First-principles data

| compound | system | theory | wavenumber of the lowest-lying optical phonon at the Brillouin zone centre (negative if imaginary) [cm^-1] |
|---|---|---|---|
| zinc-blende InP | +3.6% shear deformation between [110] and [001] | Vashishta (force field) | 315.8 |